Computed values

At the DFT-r2SCAN level, a neutral missing N atom (VN) in Zr4C3N [Pm-3m, no. 221] (simulation box of 32 atoms) shows a DOS within ~0.4 eV of EF of 0.221 states/eV per atom.